Computed values

- Np₂AgRb₃S₆ (space group No. 12): r2SCAN+rVV10 m_h* at 7° from [101̄] 3.7 m_e, m*_h,b 9.5 m_e, effective mass of holes in the [101] direction 36 m_e
- Co₄TiGe₆ (space group No. 121): r2SCAN unsigned quadrupole coupling constant (QCC) of Co 27.0 MHz, highest NQR transition frequency for Co 5.73 MHz